Calculated properties

r2SCAN+rVV10 predicts that a surface O atom (bonded to 2 Al, and to Ti of the adsorbate; level with the adsorbate-free surface's top heavy atom; one of 2 alike) beside the adsorbed product of the step O-H* + O-TiCl3* → (O)2TiCl2* + HCl (earlier: TiCl4 binds at O-H and loses Cl as HCl) on hydroxylated α-Al2O3(0001), with 15.3 bridging OH per nm² (coverage 0.73 per nm²) (remark: the product may have lower forms) has a minimum bond distance r_min(O–Al) of 1.86 Å, a d_max(O–Al) of 1.96 Å and an O(surface)-Ti(adsorbate) bond distance of 1.78 Å. r²SCAN gives a Zn atom (with a share of the trapped electrons; neighbours O at 2.01, 2.01 and 2.04 Å; nearest metal Zn at 2.60 Å; 1.99 Å from the defect) at an O vacancy (charge 0; the missing O was bonded to 1 In and 3 Zn; nearest metals Zn at 1.7 Å, Zn at 1.9 Å, Zn at 2.0 Å, In at 2.6 Å and Zn at 3.1 Å) in amorphous In-Zn oxide (In:Zn = 1:5) (remark: a learned potential made the glass; it may ionize in a larger cell) a s-electron gain inside the atomic sphere vs. the same atom with no defect of 0.07. HSE06-D3(BJ)//r2SCAN+rVV10 predicts that the reaction NH2* → NH2(g) (desorption of a radical) at a surface C atom on otherwise H-terminated diamond (111) surface (with an H-terminated C neighbour, 0.88 nm² supercell) (remark: not checked against measurements) has a ΔE_des of 3.77 eV. PBEsol (partly with r2SCAN force constants) + T-matrix and Boltzmann transport predicts that a S-on-O substitution in β-gallium sesquioxide in C2/m (three-coordinated O site next to two octahedral Ga, defect charge +2, S relaxed away from the ideal site, carrier scattering omitted, defect concentration 1×10²⁰ cm⁻³, average over directions) (remark: the same calculation in r2SCAN missed its lab check on dopants that give free carriers; the defect's scattering is probably a little low) has a 200 K lattice thermal conductivity of 20.0 W/(m K), a 400 K lattice thermal conductivity of 10.2 W/(m K) and a 600 K lattice thermal conductivity of 7.00 W/(m K). HSE06 ΔSCF on r2SCAN+rVV10 geometries gives an S atom (in O2S; bonded to 2 O, and to C of the surface) of reacted SO2 (turned into CH3O2S (with CH3 from the slab, on Si)) on (101) surface of α-cristobalite SiO2 bearing 2.4 trimethylsiloxy and 2.4 OH groups per square nanometer (adsorbed at an areal density of 0.61/nm²) (remark: its lab check passed, but had no case like this; one of several forms of this termination; other products may be lower) a S 2p3/2 BE (vs. E_vac of the adsorbate-free surface, one-point calibration to experiment) of 171.59 eV. PBEsol on HSE06 geometries gives a Hg-on-Si substitution in 4H-carborundum (4H polytype, charge -1, spin 1/2, on the hexagonal site of Si, about C1 symmetry, nucleus: C with 4 Si at 1.88 to 1.89 Å, 2.87 Å from the atom with the most spin) an A_iso(¹³C) of 9.96 MHz, an anisotropic ¹³C HFC A_aniso (A∥ = A_iso + 2A_aniso) of 8.14 MHz and a net spin within the atom's Voronoi cell of 0.072 electrons. rev-vdW-DF2 gives a bilayer of H-WSeTe (Te-W-Se from the bottom) on H-WSeTe (Se-W-Te from the bottom) in AbA CbC stacking (stacking listed bottom to top, anions in uppercase) (remark: not checked against measurements) an Ev vs. top-surface vacuum level of -5.506 eV and a conduction band edge Ec relative to the vacuum level on the upper side of -4.221 eV. rev-vdW-DF2 predicts that a bilayer of SnSSe (Se-Sn-S from the bottom) on SnSSe (S-Sn-Se from the bottom) in AbC AcB stacking (stacking listed bottom to top, anions in uppercase) (remark: not checked against measurements; sensitive to the choice of valence shells) has an interlayer spacing d (between the facing atomic planes) of 2.993 Å. rev-vdW-DF2//r2SCAN+rVV10 predicts that the etch step *Ga + *AsH2 + HF(g) → *Ga-F + AsH3(g) (HF turning AsH2 into AsH3, with its F going to Ga; once the site has reacted with 2 HF) on pristine In0.5Ga0.5As(110) (simulation cell of 1.46 nm²) (remark: not checked against measurements; a higher saddle may lie on the way; the alloy is an ordered stand-in; the saddle covers only a later part of the step; the saddle covers only part of the step) has a ΔE‡_rev (adsorbed products → TS) of 0.10 eV. RPBE//rev-vdW-DF2 predicts that the reaction Hf(MeCp)2* + H* → Hf(MeCp)* + MeCpH* on Hf/N-terminated HfN(100) (MeCpH: 1-methylcyclopentadiene) (remark: this method puts whole depositions too far uphill) has a surface reaction energy ΔE, each adsorbate in its own cell of 0.56 eV. r2SCAN+rVV10 predicts that an Al atom (in AlCl2; bonded to 2 Cl, and to 2 O of the surface) of the adsorbed product of the step O-H* + AlCl3 → O-AlCl2* + HCl on non-crystalline HfO2 carrying 6.7 OH per nm² of surface (adsorbed at an areal density of 0.84/nm²) (remark: one small patch, and a learned potential made the glass; the product may have lower forms) has a minimum bond distance r_min(Al–Cl) of 2.12 Å, a d_max(Al–Cl) of 2.18 Å, a shortest adsorbate–surface Al–O distance of 1.70 Å, a d_max(Al–O) to the surface of 1.82 Å and a z coordinate relative to the highest non-hydrogen atom of the slab without adsorbate of 0.1 Å. r2SCAN+rVV10 gives an Au-on-Mo substitution in 2H-molybdenum(IV) selenide in P63/mmc a nearest-neighbour Au–Se distance, charge state +1 of 2.47 Å and an off-center displacement of Au (charge state +1) of 0.55 Å. LAK on r2SCAN geometries predicts that an O atom (bonded to 2 Ga and 2 Zn at 1.91 to 2.12 Å) in amorphous indium gallium zinc oxide with an atomic ratio of In:Ga:Zn = 1:3:2 (melt-quench model no. 6, without defects) (remark: such values missed their lab check; a learned potential made the glass; the sign means little, as η is near 1) has a C_Q(¹⁷O) of -2.87 MHz. HSE06 (partly with r2SCAN force constants) + T-matrix and Boltzmann transport predicts that an Ir-on-Zn substitution in IGZO (ZnInGaO4) in R3m (ordered host, defect charge +3, defect density 1E20/cm³, carrier scattering of phonons omitted, direction-averaged) (remark: the same calculation in r2SCAN missed its lab check on dopants that give free carriers; the defect's scattering is probably a little low; the real, disordered material conducts heat much less well; probably a little high, from the phonon mesh) has a reduction in lattice thermal conductivity at room temperature of 33 % and an additional thermal resistivity at room temperature of 20 m K/kW. PBEsol ΔSCF on r2SCAN+rVV10 geometries gives a surface Ti atom (bonded to 5 O, and to O of the adsorbate; 0.8 Å below the adsorbate-free surface's top heavy atom; one of 2 alike) beside intact adsorbed RuO4 on bare (101) surface of anatase TiO2 (adsorbed at an areal density of 0.86/nm²) (remark: its lab check passed, but had no case like this; less sure for a transition metal in a compound) a Ti 2p3/2 CLS relative to the substrate component of -0.10 eV. r2SCAN on r2SCAN+rVV10 geometries gives a surface Ge atom (bonded to H and 3 Ge; 1.6 Å below the adsorbate-free surface's top heavy atom) beside reacted SiH2Cl2 (split into Cl2H2OSi (with OH from the slab, with no bond to the surface) and H (on Ge)) on Ge(100)(2×1) with 0.5 ML OH and 0.5 ML H paired on each dimer, with OH confined to one side of the row (adsorbed at an areal density of 0.78/nm²) (remark: other products may be lower) a ground-state q_Bader(Ge) of 0.31 e and a Bader charge on Ge in the core-hole state, including the charge of the hole of 0.00 e.